First-principles data

Pb$_2$CdSeTe$_2$ (space group P3m1, No. 156), neutral Te vacancy (next to 3 Cd and 3 Pb), 24-atom simulation cell, with respect to the elemental phases by PBEsol => energy of formation 1.8 eV
Pt3Ag5 (space group R-3m), neutral Pt vacancy, 32-atom cell, Pt-rich by HSE06 (remark: doubtful: it includes the strain energy of another functional's geometry) => energy of formation 1.6 eV
Ca$_2$GaAl$_2$ (space group C2/m, No. 12), neutral Ca vacancy (15-fold site), 30-atom simulation cell, with respect to the elemental phases by PBEsol => energy of formation 2.5 eV
Ta$_3$Mo (space group P4/nmm, No. 129), neutral Ta vacancy (next to 4 Mo and 10 Ta), 32-atom supercell, Ta-rich conditions by mBEEF (remark: doubtful: it includes the strain energy of another functional's geometry) => energy of formation 4.2 eV
Hf$_4$AlGe$_7$ (space group C2, No. 5), neutral Hf vacancy (next to 2 Al and 8 Ge), 48-atom simulation cell, with respect to the elemental phases by HSE06 (remark: doubtful: it includes the strain energy of another functional's geometry) => energy of formation 2.9 eV
Ga5AlAs2Sb4 (space group Pmm2), neutral H interstitial, 24-atom cell, from the pure elements by PET-OMat-S (machine-learned potential) => energy of formation 1.0 eV
Cu2HgBr3I (space group Cm), neutral Br-on-I antisite, 35-atom cell, from the pure elements by HSE06 (remark: doubtful: it includes the strain energy of another functional's geometry) => energy of formation -0.2 eV
TiSn$_3$S$_7$Se (space group R3m, No. 160), neutral S vacancy (site 1 of 3), 24-atom simulation cell, with respect to the elemental phases by PET-OMat-S+D3(BJ) (machine-learned potential) => energy of formation 1.5 eV